According to r2SCAN, HfPtCuZn (F-43m) (remark: without LO-TO splitting) has a highest zone-center phonon frequency of 166 cm-1.
According to r2SCAN, CGe$_4$Sn$_3$ (P3m1, trigonal) (at 3 GPa) (remark: without LO-TO splitting) has a highest zone-center phonon frequency of 593 cm-1.